orthorhombic Nb-V-Mo compound NbVMo2 in Pmma; r²SCAN; interband ε2 (0.5 eV) 85; interband ε2 (0.75 eV) 53; interband ε2 (1 eV) 37; interband ε2 (1.25 eV) 33; interband ε2 (1.5 eV) 30; interband ε2 (2 eV) 26
tetragonal Mg-Ti-Rh compound MgTi2Rh3 in P4/mmm; r²SCAN; interband ε2 (3 eV) 21; interband ε2 (5 eV) 11
orthorhombic zirconium aluminum silicide (Zr2AlSi3) in Amm2; r²SCAN; interband ε2 (0.5 eV) 34; interband ε2 (0.75 eV) 29; interband ε2 (1 eV) 26; interband ε2 (1.25 eV) 26; interband ε2 (1.5 eV) 22; interband ε2 (2 eV) 20
Ba2PdAu3In4 in P-4m2; r²SCAN; interband ε2 (3 eV) 5.8; interband ε2 (5 eV) 5.6
monoclinic La-Ru-Rh compound La4RuRh2 in C2/m; r²SCAN; interband ε2 (0.5 eV) 43; interband ε2 (0.75 eV) 28; interband ε2 (1 eV) 30; interband ε2 (1.25 eV) 30; interband ε2 (1.5 eV) 27; interband ε2 (2 eV) 22
tetragonal P1 Pd4 Sb3 Sr2 in P-4m2; r²SCAN; interband ε2 (3 eV) 4.8; interband ε2 (5 eV) 7.0
tetragonal calcium aluminum silicide (CaAl3Si) in I4mm; r²SCAN; interband ε2 (0.5 eV) 29; interband ε2 (0.75 eV) 19; interband ε2 (1 eV) 18; interband ε2 (1.25 eV) 21; interband ε2 (1.5 eV) 20; interband ε2 (2 eV) 26
rhombohedral La-Mg-Al compound La2MgAl3 in R-3m; r²SCAN; interband ε2 (0.5 eV) 55; interband ε2 (0.75 eV) 49; interband ε2 (1 eV) 52; interband ε2 (1.25 eV) 44; interband ε2 (1.5 eV) 28; interband ε2 (2 eV) 29
tetragonal Sc-Ti compound Sc8Ti in I4/mmm; r²SCAN; interband ε2 (3 eV) 10; interband ε2 (5 eV) 3.0
La2Pd4Ga3Al in P-4m2; r²SCAN; interband ε2 (3 eV) 6.5; interband ε2 (5 eV) 6.0
monoclinic Ca-Pd-Bi compound Ca3Pd4Bi2 in C2/m; r²SCAN; interband ε2 (0.5 eV) 18; interband ε2 (0.75 eV) 26; interband ε2 (1 eV) 25; interband ε2 (1.25 eV) 26; interband ε2 (1.5 eV) 25; interband ε2 (2 eV) 16
orthorhombic neodymium telluride (NdTe3) in Cmcm; r2SCAN+rVV10; interband ε2 (3 eV) 7.6; interband ε2 (5 eV) 9.6
SrAu6Ge in R-3m; r²SCAN; interband ε2 (0.5 eV) 28; interband ε2 (0.75 eV) 35; interband ε2 (1 eV) 33; interband ε2 (1.25 eV) 29; interband ε2 (1.5 eV) 28; interband ε2 (2 eV) 20
trigonal Nb-W-Mo compound Nb2W3Mo4 in P-3m1; r²SCAN; interband ε2 (3 eV) 23; interband ε2 (5 eV) 24
tetragonal lanthanum cobalt gold nitride (La2CoAuN) in P4/mmm; r²SCAN; interband ε2 (3 eV) 7.1; interband ε2 (5 eV) 7.0
Ta2NbW in P4/mmm; r²SCAN; interband ε2 (0.5 eV) 44; interband ε2 (0.75 eV) 32; interband ε2 (1 eV) 14; interband ε2 (1.25 eV) 12; interband ε2 (1.5 eV) 14; interband ε2 (2 eV) 15
Mn2Fe in P-62m; r²SCAN; interband ε2 (3 eV) 12; interband ε2 (5 eV) 7.3
tetragonal Ni-Pd-Zn compound Ni2PdZn4 in I4/mmm; r²SCAN; interband ε2 (0.5 eV) 124; interband ε2 (0.75 eV) 59; interband ε2 (1 eV) 35; interband ε2 (1.25 eV) 27; interband ε2 (1.5 eV) 20; interband ε2 (2 eV) 13
orthorhombic Al1 Ir2 Mg2 Ni1 Zr3 in Amm2; r²SCAN; interband ε2 (0.5 eV) 106; interband ε2 (0.75 eV) 51; interband ε2 (1 eV) 32; interband ε2 (1.25 eV) 29; interband ε2 (1.5 eV) 27; interband ε2 (2 eV) 22
monoclinic rubidium sodium telluride (RbNa2Te2) in P21/m; r2SCAN+rVV10; interband ε2 (0.5 eV) 0.06; interband ε2 (0.75 eV) 0.07; interband ε2 (1 eV) 0.08; interband ε2 (1.25 eV) 0.08; interband ε2 (1.5 eV) 0.09; interband ε2 (2 eV) 0.15
hexagonal Mg-Au-Al compound Mg3Au3Al2 in P63/mcm; r²SCAN; interband ε2 (3 eV) 9.4; interband ε2 (5 eV) 2.8
tetragonal Y-Cu-Ga compound Y2Cu3Ga5 in P-4m2; r²SCAN; interband ε2 (3 eV) 13; interband ε2 (5 eV) 10
Nb6RhPt in Pm-3; r²SCAN; interband ε2 (3 eV) 18; interband ε2 (5 eV) 12
cubic Li-Pt-In compound LiPtIn2 in Fm-3m; r²SCAN; interband ε2 (0.5 eV) 23; interband ε2 (0.75 eV) 10; interband ε2 (1 eV) 7.3; interband ε2 (1.25 eV) 6.9; interband ε2 (1.5 eV) 6.3; interband ε2 (2 eV) 8.7
rhombohedral Mg-Ni-Ir compound Mg2Ni3Ir in R-3m; r²SCAN; interband ε2 (0.5 eV) 109; interband ε2 (0.75 eV) 63; interband ε2 (1 eV) 48; interband ε2 (1.25 eV) 34; interband ε2 (1.5 eV) 27; interband ε2 (2 eV) 20
LaNiAs2 in Cmcm; r²SCAN; interband ε2 (3 eV) 12; interband ε2 (5 eV) 8.4
Mg2AgZn in Pmmm; r²SCAN; interband ε2 (0.5 eV) 67; interband ε2 (0.75 eV) 40; interband ε2 (1 eV) 32; interband ε2 (1.25 eV) 45; interband ε2 (1.5 eV) 47; interband ε2 (2 eV) 14
tetragonal strontium silver silicide (SrAg3Si) in P4/nmm; r²SCAN; interband ε2 (3 eV) 5.9; interband ε2 (5 eV) 4.4
orthorhombic Mn-Co-Ru compound Mn6CoRu in Cmmm; r²SCAN; interband ε2 (0.5 eV) 34; interband ε2 (0.75 eV) 39; interband ε2 (1 eV) 38; interband ε2 (1.25 eV) 31; interband ε2 (1.5 eV) 24; interband ε2 (2 eV) 28
TiFe6Ge in P4/mmm; r²SCAN; interband ε2 (0.5 eV) 52; interband ε2 (0.75 eV) 59; interband ε2 (1 eV) 54; interband ε2 (1.25 eV) 28; interband ε2 (1.5 eV) 26; interband ε2 (2 eV) 19
Ag2MgAlSe4 in I-4; r2SCAN+rVV10; interband ε2 (3 eV) 0.93; interband ε2 (5 eV) 6.7
orthorhombic La-Pt-Cu compound La4Pt3Cu in Pmm2; r²SCAN; interband ε2 (3 eV) 12; interband ε2 (5 eV) 8.1